DFT results

Formula & Space group & Functional & Result \\
\hline
FeNiGe2 & Pmc21 & PET-OMat-S (machine-learned potential) & average volume per atom 13.4 A^3/atom \\
orthorhombic Ga3P2As & Imm2 & MACE-MPA-0 (machine-learned potential) & formation energy -0.41 eV atom⁻¹ \\